Simulation summary

polar orthorhombic Hf₀.₅Zr₀.₅O₂(111) thin film (space group Pca2_1) with iridium (111) top and bottom electrodes shorted together, 6 cation planes thick, ordered alloy, fcc Ir strained to fit the film, abrupt single-domain model, polarization counted from cubic fluorite, with 1/2 O removed for each outermost cation at its top interface, polarized away from the top interface; LDA on r2SCAN+rVV10 geometries (remark: not checked against measurements); Φ_n(top interface) − Φ_n(stoichiometric top interface) -0.15 eV